| crystal | space group | case | functional | remark | result |
|---|---|---|---|---|---|
| Pd5Ni | P4/mmm | - | PBEsol | - | density of states within about 0.2 eV of the Fermi level 1.749 states/eV per atom; spin polarisation near the Fermi level -37.93 %; shear modulus (Hill average) 66.83 GPa; Young's modulus (Hill average) 180.8 GPa; elastic constant C11 307.8 GPa; elastic constant C12 126.9 GPa |
| orthorhombic PuOsB₄ | Cmmm | (010) surface, 9.4 Å film | optPBE-vdW | not the ground state | work function 3.4 eV |